SnGe11 (C222), neutral Ge vacancy (site 5 of 5), 24-atom cell by GGA-PBEsol → N(E) within ~0.4 eV of EF 0.261 states/eV per atom
A15 Ti3Ir (Pm-3n) by r²SCAN → N(E) within ~0.4 eV of EF 1.233 states/eV per atom
L21 TiPd₂Al (110), thickness t = 19.7 Å by HSE → WF 4.24 eV
monoclinic Cs₂PbSnGeTe₄ (Cm) by SevenNet-l3i5 (machine-learned potential) → volume 40.4 Å3/atom